Simulation summary

Pt2CuGa (P4/mmm) was studied in DFT-r2SCAN, where its unit-cell edge length a equals 3.967 Å, its c-axis length equals 3.557 Å, its D_calc equals 15.53 g/cm^3, its mean nearest-neighbor separation equals 2.664 Å and its average distance from Ga to its 12 nearest neighbors equals 2.711 Å.
Within DFT-r2SCAN, manganese replacing nickel (Mn(Ni)) in intermetallic Ni3In (Pm-3m) (dopant: Mn, 8.33%) is found to have a unit-cell edge length a of 3.722 Å, an average distance from the impurity site to the 12 nearest atoms of 2.648 Å and a relative change in volume per atom of 1.876 %.
Ni3ZnAl2 (P4/mmm) was studied in DFT-r2SCAN, where its unit-cell edge length a equals 2.864 Å and its c-axis length equals 8.542 Å.
Within DFT-r2SCAN, scandium replacing tantalum (Sc(Ta)) in intermetallic Ta3W2Mo3 (R-3m) (substitution level 1/12) is found to have a unit-cell edge length a of 9.080 Å, a c-axis length of 5.536 Å, an average distance from the impurity site to the 8 nearest atoms of 2.806 Å and a relative change in volume per atom of 0.234 %.
Mg3Au2Zn2 (Cmmm) was studied in DFT-r2SCAN, where its unit-cell edge length a equals 4.065 Å, its unit cell dimension b equals 19.09 Å and its c-axis length equals 3.085 Å.
Within DFT-r2SCAN, cadmium replacing copper (Cd(Cu)) in AgCu2PS4 (I-42m) (substitution level 1/8) is found to have a unit-cell edge length a of 5.558 Å, a c-axis length of 9.860 Å, an average distance from the impurity site to the 4 nearest atoms of 2.527 Å and a relative change in volume per atom of 3.338 %.
RbK2Bi (Fm-3m) was studied in DFT-PBEsol, where its unit-cell edge length a equals 8.618 Å.
Within DFT-r2SCAN, Se substituting for Sb in In4GaP3Sb2 (F222) (1 in 6) is found to have a unit-cell edge length a of 6.058 Å, a unit cell dimension b of 6.056 Å, a c-axis length of 30.41 Å, an average distance from the impurity site to the 4 nearest atoms of 2.740 Å and a relative change in volume per atom of -0.465 %.
Within DFT-HSE06, bismuth replacing silicon (Bi(Si)) in Na2CdSiSe4 (I-4) (substitution level 1/4) is found to have a unit-cell edge length a of 6.623 Å, a c-axis length of 10.69 Å, an average distance from the impurity site to the 4 nearest atoms of 2.693 Å and a relative change in volume per atom of 3.894 %.
intermetallic NiZnGa (P4_2/mmc) was studied in DFT-r2SCAN, where its unit-cell edge length a equals 4.135 Å and its c-axis length equals 5.170 Å.
BaAgBiTe3 (P21/m) was studied in DFT-HSE06, where its unit-cell edge length a equals 9.365 Å, its unit cell dimension b equals 4.565 Å, its c-axis length equals 10.05 Å, its D_calc equals 6.657 g/cm^3, its mean nearest-neighbor separation equals 3.058 Å and its conventional unit-cell parameter β equals 103.7 degrees.
Within DFT-r2SCAN, germanium replacing aluminum (Ge(Al)) (site 4 of 4) in In2Al4N3P3 (P3m1) (substitution level 1/12) is found to have a unit-cell edge length a of 3.630 Å, a c-axis length of 17.92 Å, an average distance from the impurity site to the 4 nearest atoms of 2.303 Å and a relative change in volume per atom of 0.664 %.
Silicon replacing arsenic (Si(As)) in Ti4As3 (titanium arsenide) (I-43d) (substitution level 1/12) was studied in DFT-r2SCAN, where its unit-cell edge length a equals 7.659 Å, its average distance from the impurity site to the 8 nearest atoms equals 2.623 Å and its relative change in volume per atom equals -0.369 %.
Within DFT-r2SCAN, Hf5TiN5 (hafnium titanium nitride) (C2/m) is found to have a unit-cell edge length a of 9.977 Å, a unit cell dimension b of 4.524 Å and a c-axis length of 6.309 Å.
Within DFT-HSE06, half-Heusler TiIrAs (F-43m) is found to have a unit-cell edge length a of 5.873 Å, a D_calc of 10.33 g/cm^3, a mean nearest-neighbor separation of 2.543 Å and an average distance from Ir to its 8 nearest neighbors of 2.543 Å.
Fe substituting for Mn in NaMnCl3 (R-3) (1 in 6) was studied in DFT-PBEsol, where its unit-cell edge length a equals 6.502 Å, its c-axis length equals 18.47 Å, its average distance from the impurity site to the 6 nearest atoms equals 2.458 Å and its relative change in volume per atom equals -0.723 %.
Within DFT-PBEsol, SrNa2Se2 (strontium sodium selenide) (P-3m1) is found to have a unit-cell edge length a of 4.586 Å, a c-axis length of 7.459 Å, a D_calc of 3.562 g/cm^3, a mean nearest-neighbor separation of 2.912 Å and an average distance from Se to its 7 nearest neighbors of 2.999 Å.
Within DFT-r2SCAN, zinc replacing germanium (Zn(Ge)) in GeCu2O4 (C2/c) (substitution level 1/4) is found to have a unit-cell edge length a of 7.839 Å, a unit cell dimension b of 7.822 Å, a c-axis length of 6.321 Å, an average distance from the impurity site to the 4 nearest atoms of 1.955 Å and a relative change in volume per atom of 0.234 %.
intermetallic ScPdIn2 (Cmcm) was studied in DFT-r2SCAN, where its unit-cell edge length a equals 4.375 Å, its unit cell dimension b equals 10.28 Å, its c-axis length equals 7.308 Å, its D_calc equals 7.700 g/cm^3, its mean nearest-neighbor separation equals 2.742 Å and its shortest interatomic contact equals 2.701 Å.
Within DFT-r2SCAN, gallium replacing cadmium (Ga(Cd)) in K2CdAsH (P2_1/m) (substitution level 1/8) is found to have a unit-cell edge length a of 7.299 Å, a unit cell dimension b of 4.571 Å, a c-axis length of 8.028 Å, a mean shortest interatomic distance from the doping site of 1.741 Å and a relative change in volume per atom of 0.317 %.
Within DFT-r2SCAN, In3Ga2As2Sb3 (Imm2) is found to have a unit-cell edge length a of 4.392 Å, a unit cell dimension b of 4.395 Å and a c-axis length of 31.05 Å.
Within DFT-r2SCAN, Ti3ZnN (titanium zinc nitride) (P6_3/mmc) is found to have a unit-cell edge length a of 5.682 Å, a c-axis length of 4.879 Å, a D_calc of 5.429 g/cm^3, a mean nearest-neighbor separation of 2.209 Å and a shortest interatomic contact of 2.051 Å.
La substituting for Sr in Sr2IrPt3Ge4 (C222) (1 in 6) was studied in DFT-r2SCAN, where its unit-cell edge length a equals 6.070 Å, its unit cell dimension b equals 6.083 Å, its c-axis length equals 10.42 Å, its average distance from the impurity site to the 16 nearest atoms equals 3.330 Å and its relative change in volume per atom equals -0.087 %.
Within DFT-r2SCAN, intermetallic Mg2ScZn (P4mm) is found to have a unit-cell edge length a of 3.166 Å, a c-axis length of 8.132 Å, a D_calc of 3.237 g/cm^3, a mean nearest-neighbor separation of 2.922 Å and a shortest interatomic contact of 2.832 Å.